Calculated properties

Task: estimate the transition-state theory on rev-vdW-DF2//r2SCAN+rVV10 result for the reaction MoO2(acac)2 → C10H13MoO6* + H* (by C-H scission, on the surface's metal atoms; MoO2(acac)2 = bis(acetylacetonato)dioxomolybdenum) at a full inhibitor layer of butanethiol (bound by BuSH → C4H9S* + ½ H2; 5.6 per nm²) on clean TiN (100) facet (1.78 nm² supercell, gas pressure 10 Pa) (remark: not checked against measurements; from a constrained structure, not a true saddle; its electronic state is in doubt; the reference layer relaxed to a lower form; with estimated vibrations).
Answer: Arrhenius activation energy of the reaction from the adsorbed state at 250 °C 4.14 eV and log k (base 10, k in s⁻¹) for the surface reaction from the adsorbed state at 250 °C -30.8

Task: estimate the transition-state theory on HSE06-D3(BJ)//r2SCAN+rVV10 result for the reaction [C2H3O2]* + Mo(PhEt)2 → [C2H3O2]Mo(PhEt)* + PhEt (Mo(PhEt)2 = bis(ethylbenzene)molybdenum) at a full inhibitor layer of acetic acid (bound by AcOH + OH* → C2H3O2* + H2O; 3.4 per nm²), less one molecule per cell, on amorphous SiO2 with 4.1 OH/nm² (1.45 nm² supercell, gas pressure 10 Pa) (remark: not checked against measurements; from a constrained structure, not a true saddle; one patch of a glass that a learned potential made; the constraint may raise the top; the products lie above the transition state; the slab has a lower form; with estimated vibrations).
Answer: log10 of the fraction of impinging molecules that react at 250 °C -17.9

Q: What does r2SCAN+rVV10 give for the reaction HfCp2Me2 → C12H15Hf* + H* (by C-H scission; HfCp2Me2 = bis(cyclopentadienyl)dimethylhafnium) at a full inhibitor layer of bis(dimethylamino)dimethylsilane (bound by SiMe2(NMe2)2 → SiC6H17N2* + ½ H2; 1.9 per nm²) on bare ruthenium(0001) (in-plane cell area 1.57 nm²) (remark: an unconfirmed saddle; the inhibitors move aside, over an unknown barrier)?
A: The C–H distance between the reacting atoms in the transition state is 1.55 angstrom, the H–Ru distance between the reacting atoms in the transition state is 1.68 angstrom and the C–Ru distance between the reacting atoms in the transition state is 2.13 angstrom.

Task: estimate the transition-state theory on optB88-vdW//r2SCAN+rVV10 result for the reaction Hf(NMe2)4 → HfC8H24N4(H)* (in which the surface's O-H bond parts, with what it took from the surface in brackets; Hf(NMe2)4 = tetrakis(dimethylamido)hafnium) at a full inhibitor layer of 1,2-ethanedithiol (bound by ethanedithiol + OH* → C2H5S2* + H2O; 3.3 per nm²) on amorphous HfO2 with 6.7 OH/nm² (1.19 nm² supercell, gas pressure 10 Pa) (remark: not checked against measurements; one patch of a glass that a learned potential made; with estimated vibrations).
Answer: log k (base 10, k in s⁻¹) for the surface reaction from the adsorbed state at 250 °C 6.0

Task: estimate the transition-state theory on rev-vdW-DF2//r2SCAN+rVV10 result for H2 adsorbed on Si(100)-(2×1), with one H on each dimer atom, carrying the product of Si-H* + MoO2Cl2 → Si-MoO2Cl* + HCl (with one of its O inserted into a bond of the surface) (1.18 nm² supercell, gas pressure 10 Pa) (remark: not checked against measurements; a structure isn't fully relaxed; the precursor's own reaction is doubtful).
Answer: log10 of the equilibrium fractional coverage by the intact molecule at 250 °C, ignoring reactions -9.6

Q: What does transition-state theory on r2SCAN+rVV10 give for WF6 adsorbed on a full inhibitor layer of acetylacetone (enol) (bound by Hacac → C5H7O2* + ½ H2; 2.7 per nm²), less one molecule per cell, on bare tungsten(110) (in-plane cell area 1.48 nm²) (remark: not checked against measurements; with estimated vibrations)?
A: The Arrhenius parameter Ea of molecular desorption at 400 °C is 2.52 eV, the log10(ν_des / s⁻¹) for desorption of the intact molecule at 400 °C is 17.7, the log10 of the rate constant for non-dissociative desorption in s⁻¹ at 250 °C is -6.6, the log10 of the rate constant for non-dissociative desorption in s⁻¹ at 400 °C is -1.1 and the log10 of the rate constant for non-dissociative desorption in s⁻¹ at 550 °C is 2.3.

Task: estimate the transition-state theory on rev-vdW-DF2//r2SCAN+rVV10 result for the reaction O-H* + Hf(MeCp)2Me2 → O-Hf(MeCp)2Me* + CH4 (Hf(MeCp)2Me2 = dimethylbis(methylcyclopentadienyl)hafnium) on amorphous MoO3 with 4.1 OH per nm² (a model of molybdenum's native oxide) (1.46 nm² cell, gas at 10 Pa) (remark: this method missed its lab check on sticking probabilities; from a constrained structure, not a true saddle; one patch of a glass that a learned potential made; with estimated vibrations).
Answer: Arrhenius activation energy of the reaction from the adsorbed state at 250 °C 0.34 eV, log k (base 10, k in s⁻¹) for the surface reaction from the adsorbed state at 250 °C 8.7 and log10 of the fraction of impinging molecules that react at 250 °C -2.2

Q: What does transition-state theory on r2SCAN+rVV10 give for the reaction Ru(chd)(CO)3 → Ru(CO)3* + chd* (Ru(chd)(CO)3 = tricarbonyl(1,3-cyclohexadiene)ruthenium) at a full inhibitor layer of 3-hexyne (bound by hexyne → C6H9* + ½ H2; 2.7 per nm²), less one molecule per cell, on bare Cu(111) (1.48 nm² cell, gas at 10 Pa) (remark: not checked against measurements; a by-product's leaving isn't counted; from a constrained structure, not a true saddle; the inhibitors move aside, over an unknown barrier; the product can fall back, so it assumes a further step that takes 1 s; the top may be a constrained point on the way into the layer; with estimated vibrations)?
A: The log10 of the net rate per site in s⁻¹ at 150 °C, ignoring competing reactions is -1.8, the log10 of the net rate per site in s⁻¹ at 250 °C, ignoring competing reactions is -3.9 and the log10 of the net rate per site in s⁻¹ at 350 °C, ignoring competing reactions is -5.3.